Calculated properties

## substrate-free TiO2 film (tetragonal rutile, P42/mnm) with (110) orientation and 6 layers of cations, 2×1 cell, bare, doped with 1 Al for Ti and 1 F for O per 38 Å² cell, dopants in the middle layers
r2SCAN+rVV10 results
remark: not checked against measurements
minimum separation d_min between aluminum and fluorine atoms: 1.89 Å
average bond vector change in regions remote from the dopants: 0.01 Å